A neutral Be atom on In's site in clean InP(001) with the (2×4) mixed-dimer reconstruction (2.77 nm² simulation cell) was studied in r²SCAN+rVV10, where its average bond length between Be in the outermost atomic layer and its host neighbors equals 2.42 Å, its mean length of the Be atom's bonds to the host (in the second atomic layer (a fourfold site next to two cations)) equals 2.40 Å, its mean length of the Be atom's bonds to the host (in the second atomic layer (a threefold site next to one cation)) equals 2.29 Å, its mean length of the Be atom's bonds to the host (in the fourth atomic layer) equals 2.22 Å and its mean bond length ⟨d(Be–host)⟩ for Be at a site in the 6th atomic layer equals 2.24 Å.
Within r²SCAN+rVV10, the reaction Be (adatom) + Ga (top layer) → Be (top layer) + Ga (adatom) (incorporation of an adatom) on clean GaN(11-20) surface (1.14 nm² simulation cell) is found to have an average Be adatom–substrate bond length of 2.33 Å and a d_avg(Be–host) for the bonds of top-layer Be of 1.67 Å.
Within r²SCAN+rVV10, the reaction Be (adatom) + In (top layer) → Be (top layer) + In (adatom) (incorporation of an adatom) on clean InN(11-20) surface (1.40 nm² simulation cell) is found to have an average Be adatom–substrate bond length of 2.46 Å and a d_avg(Be–host) for the bonds of top-layer Be of 1.92 Å.